Simulation summary

When a neutral N monovacancy (V_N) in rhombohedral Be4ScC2N (R3m) (N-rich limit) is calculated with DFT (r2SCAN), the defect formation enthalpy ΔHf is 4.68 eV.
When rhombohedral Ca-La-Ni compound Ca3La2Ni7 (R3m) is calculated with r²SCAN+rVV10, the elongation of the equilibrium crystal shape is 1, the flatness of the Wulff construction is 2.48, the fractional area of the dominant set of symmetry-equivalent faces on the Wulff polyhedron is 51 %, the ⟨γ⟩_Wulff is 0.85 J/m^2, the formation energy of a 5 nm nanoparticle is 0.020 eV atom⁻¹ and the sphericity of the equilibrium crystal shape is 0.81.
When orthorhombic Zn5O4F2 (Pnnm) is calculated with DFT (r2SCAN), the electronic dielectric permittivity εel (r2SCAN meta-GGA) is 3.74.
We ran DFT (r2SCAN) on HgTiTe2 (P63/mmc) and found that its bulk modulus is 19 GPa.